[harmonic transition-state theory on optB88-vdW//rev-vdW-DF2] reaction Co(iPr-dad)2* → Co(iPr-dad)* + iPr-dad* on Co/Si-terminated CoSi(100) precovered with 2.6 CH3 per nm², 1.56 nm² cell, iPr-dad: 1,4-diisopropyl-1,4-diazabutadiene (remark: the same calculation in rev-vdW-DF2 missed its lab check on clean surfaces' barriers; the program warned about an electronic state; no saddle, and the path may rise further; may be too fast, as any rise to the separated fragments isn't counted): log10 kf(200 °C) in s⁻¹ = -5.5, log10 kf(300 °C) in s⁻¹ = -2.5, log10 kf(400 °C) in s⁻¹ = -0.4
[harmonic transition-state theory on r2SCAN+rVV10//rev-vdW-DF2] the reaction Ru(C2H5)Cp(CO)2* → RuCp(CO)2* + C2H5* on Ru(10-15) precovered with 1.8 (Cp) per nm², 1.69 nm² cell (remark: the same calculation in rev-vdW-DF2 missed its lab check on clean surfaces' barriers; the barrier may be far too high, as the path may not begin at the reactant's lowest pose; may be too fast, as any rise to the separated fragments isn't counted): log10 kf(200 °C) in s⁻¹ = 2.5, log10 kf(300 °C) in s⁻¹ = 4.3, log10 kf(400 °C) in s⁻¹ = 5.6, log10(reaction probability per collision from the gas) at 300 °C, site blocking by the layer ignored = 0.0
[harmonic transition-state theory on rev-vdW-DF2] CH3CH2I* dissociation to CH3CHI* + H* on I/Ir(111) with 4.8 I atoms/nm², surface cell area 1.03 nm² (remark: this method missed its lab check on clean surfaces' barriers): log10 kf(200 °C) in s⁻¹ = 2.7, log10 kf(300 °C) in s⁻¹ = 4.3, log10 kf(400 °C) in s⁻¹ = 5.4, log10(reaction probability per collision from the gas) at 300 °C, site blocking by the layer ignored = -7.6
[harmonic transition-state theory on optB88-vdW//rev-vdW-DF2] the reaction Si(CH3)3* → Si(CH3)2* + CH3* on Pt(111) (remark: the same calculation in rev-vdW-DF2 missed its lab check on barriers): log10 kf(200 °C) in s⁻¹ = 7.1, log10 kf(300 °C) in s⁻¹ = 8.1, log10 kf(400 °C) in s⁻¹ = 8.7, log₁₀(k_−1/s⁻¹), reverse step, per site with θ = 1 for each reacting adsorbate, T = 300 °C = 2.9